Computed values

DFT-HSE06 run on GaAlSb2 (P-4m2), Rh on Ga's site, an ordered alloy (remark: spin-orbit coupling matters here, and is left out; less sure for a partly filled d or f shell; a charge may not be stable) finished: transition level ε(−/2−) measured from the VBM = 1.03 eV, transition level ε(−/2−) measured down from the CBM = 0.06 eV
HSE06-D3(BJ)//r2SCAN+rVV10 run on H/Ge(111) at a coverage of one H on every top-layer Ge atom, etch step Cl2(g) → Cl (on a further Ge) + Cl (on a further Ge), with the surface's Ge-Ge and Ge-Ge parted, and Ge-H formed (the first reaction of Cl2 near the Ge-Ge back bond of (*Ge)2GeCl2; once the site has reacted with 1 HCl), in-plane cell area of 1.25 nm² (remark: not checked against measurements) finished: reactant adsorption energy (negative if bound) = -0.28 eV, reaction energy from separated reactants to product = -0.84 eV